DFT results

Ba3Hf3Al2 [P-4m2, #115], at 6 GPa
functional: SCAN
calculated band gap: 0.0 eV